crystal & system & method & remark & result \\
\hline
bare TiN(100) & reaction Ru(acac)2(CO)2 → C12H13O6Ru* + H* (by C-H scission, with the H going to the surface's N; Ru(acac)2(CO)2 = bis(acetylacetonato)dicarbonylruthenium) at a full inhibitor layer of bis(dimethylamino)dimethylsilane (bound by SiMe2(NMe2)2 → SiC4H12N* + C2H6N*; 1.1 per nm²), 1.78 nm² cell & r2SCAN+rVV10 & - & transition-state Bader charge of the reacting Ti atom 1.85 e; transition-state Bader charge of the reacting N atom -1.72 e; transition-state Bader charge of the reacting C atom -0.32 e; transition-state Bader charge of the reacting H atom 0.34 e \\
OH-terminated amorphous HfO$_2$ (6.7 OH nm⁻²) & reaction O-H* + HfCpCl3 → O-Hf(C5H5)Cl2* + HCl (HfCpCl3 = trichloro(cyclopentadienyl)hafnium) at a full inhibitor layer of acetic acid (bound by AcOH + OH* → C2H3O2* + H2O; 6.7 per nm²), less one molecule per cell,, 1.19 nm² cell, gas at 10 Pa & transition-state theory on HSE06-D3(BJ)//r2SCAN+rVV10 & not checked against measurements; a surface atom is drawn up, over an unknown barrier; from a constrained structure, not a true saddle; one patch of a glass that a learned potential made; with estimated vibrations & decadic logarithm of the rate coefficient in s⁻¹ for reaction out of the adsorbed state at 250 °C -12.5 \\
bare W(110) & reaction C4H9S* → C4H9* + S* at a full inhibitor layer of butanethiol (bound by BuSH → C4H9S* + ½ H2; 6.1 per nm²), 1.48 nm² cell & transition-state theory on optB88-vdW//r2SCAN+rVV10 & r2SCAN+rVV10 missed its lab check on layers' densities and losses; with estimated vibrations & forward Arrhenius activation energy at 250 °C 0.45 eV; base-10 logarithm of the forward rate constant in s⁻¹ at 250 °C 8.7; log10 of forward reaction events per site per second at 250 °C, disregarding the reverse reaction 8.7 \\